crystal  space group  method  remark  mixing enthalpy with respect to F-43m CuGa$_5$O$_8$ and F-43m CuAl$_5$O$_8$ [meV per atom]
GaAl$_4$CuO$_8$  #160  DFT (LDA)  doubtful: it includes the strain energy of another functional's geometry  17.71